DFT results

| Crystal | Symmetry | Functional | Remark | Result |
|---|---|---|---|---|
| CrFeB4 | P6/mmm | RPA@PBEsol | doubtful: it includes the strain energy of another functional's geometry | ΔHf -0.13 eV/atom |
| NbHfPt2Se8 | C2/m | rVV10 | - | incompressibility 42 GPa |